Computed values

1. Ge2AlTaO6 (R-3, rhombohedral), R-3 ordered phase, 100% dissimilar pairs: GAM (remark: doubtful: it includes the strain energy of another functional's geometry) energy relative to the ordered R3 structure 0.482 meV atom⁻¹
2. As3SeS2Cl3 (P1, triclinic), P1 ordered phase, 53% dissimilar pairs: HISS (remark: doubtful: it includes the strain energy of another functional's geometry) energy relative to the ordered R3 structure -41.94 meV atom⁻¹
3. ZrTiSnS6 (R-3), R-3 order with 100% unlike pairs: Hartree-Fock (remark: doubtful: it includes the strain energy of another functional's geometry) energy relative to the ordered R3 structure 0.040 meV atom⁻¹